crystal & space group & system & method & remark & result \\
\hline
Na$_{6}$MnTe$_{4}$ & P6$_{3}$mc & (10$\bar{1}$0) facet, top layer Na, then 2 Na, from the bulk band edges & DFT-HSE06 & - & electron affinity 1.5 eV \\
hexagonal Mn3Ge & P63/mmc & Mn migration by the vacancy mechanism, path: the easiest & r²SCAN on a learned potential's paths & - & migration barrier 0.71 eV \\
rock-salt dysprosium monoselenide & - & (100) facet, top layer DySe, then DySe & DFT-r2SCAN & - & tensile surface stress averaged over directions 2.5 N/m \\
gallium(III) arsenide & - & complex of substitutional O on the As site and substitutional Se on the As site ($\mathrm{O_{As}}$–$\mathrm{Se_{As}}$) & DFT-HSE06 & shallow levels aren't counted & highest stable charge 2 e \\
Sr$_{3}$In$_{11}$ & Immm & (011) facet, top layer half a layer of In, then In and Sr & DFT-r2SCAN & - & surface energy 0.5 J/m2 \\
ordered ScSe$_{0.5}$S$_{0.5}$ & R3m & (01$\bar{1}$2) facet, top layer Se, then Sc and, on the other side, top layer Sc, then S, Sc and Se & DFT-r2SCAN & - & mean surface energy 0.93 J/m²; mean tensile surface stress averaged over directions 0.5 N/m \\
Mg$_{3}$NF$_{3}$ & Pm$\bar{3}$m & (210) facet, top layer half a layer of MgF$_{2}$, then Mg$_{2}$NF, from the bulk band edges & DFT-HSE06 & - & ionization energy 6.4 eV \\
Ag$_{2}$PdF$_{4}$ & I4/mmm & (301) facet, top layer AgF$_{2}$, then Pd & DFT-r2SCAN & - & filled surface states above valence top 0.42 eV; tensile surface stress averaged over directions 0.2 N/m \\
trivanadium tetrasulfide & P6$_{3}$/m & neutral missing S atom ($\mathrm{Va_{S}}$), S-rich environment, lattice site 6h, frac. coords 0.36 0.31 0.25 & DFT-r2SCAN & - & defect formation energy 3.3 eV \\
disilicon dinitride oxide & Cmc2$_{1}$ & complex of substitutional C on the N site and a missing N atom ($\mathrm{C_{N}}$–$\mathrm{V_{N}}$) & PBE0 & C_N–v_N can rearrange into a lower defect & transition level above valence band (+3/+2) 0.78 eV; transition level above valence band (-1/-2) 4.85 eV \\
Magnéli phase V$_{5}$O$_{9}$ & - & (10$\bar{2}$) facet, top layer half a layer of O, then 2 O and O & DFT-r2SCAN & - & tensile surface stress averaged over directions 1.2 N/m \\
MgSeO4 & Pnma & C on O's site, site 8d at 0.12 0.05 0.33, in equilibrium with the phases into which the crystal would decompose & r²SCAN with HSE06 band edges & further charges may be stable & formation energy with Fermi level in mid gap 5.41 eV \\